DFT results

We ran HSE06 on a substitutional S impurity adjacent to a substitutional Bi impurity in diamond-cubic germanium [Fd3̄m, cubic] (at the measured lattice, charge -1, Cs symmetry) and found that its average distance between the defect S and its 2 neighbouring Ge atoms in a supercell of 64 lattice sites sampled at a single k-point is 2.274 Å.